We ran HSE06+D3(BJ) on S2Se2VW in P3m1 and found that its largest atomic spin magnetic moment is 1.065 Bohr magnetons.
When BaCuLuSe3 in Cmcm is calculated with DFT-HSE06, the lowest zone-centre optic mode frequency (negative when imaginary) is 45.94 cm-1.
We ran SevenNet-l3i5 (machine-learned potential) on Ir3O8W in Immm (remark: without LO-TO splitting) and found that its highest phonon wavenumber at q = 0 (without LO–TO splitting) is 694 cm-1.
When Ag2YZn2 in I4/mmm ((110) biaxial strain, ε∥ = +2.4%, ε⊥ = 0) is calculated with DFT-HSE06, the calculated band-gap energy is 0.00 eV.
When rhombohedral cadmium metastannate (-1.2% (10-10) biaxial strain) is calculated with DFT-r2SCAN (remark: without LO-TO splitting), the highest phonon wavenumber at q = 0 (without LO–TO splitting) is 632 cm-1.
We ran DFT-HSE06 on As3Mg2PSi2 in C2 and found that its calculated band-gap energy is 1.86 eV.
When Co4Ge4LuY in Cmmm is calculated with DFT-HSE06, the B0 is 146 GPa.
When AgAuNi8 in P2/m is calculated with DFT-PBEsol, the atomic volume is 11.9 Å³ per atom.